HSE06 hybrid DFT predicts that WPt₂Co intermetallic (space group Cmmm) has a near-Fermi-level density of states (DOS, window half-width ≈ 0.4 eV) of 0.314 states/eV per atom, a DOS spin polarization near EF of -4.20 % and a maximum local spin moment of 2.435 μB.
DD-r2SCANH predicts that the scandium zinc tin oxide Sc₂ZnSnO₆ (space group R3) has a theoretical bandgap energy of 5.86 eV.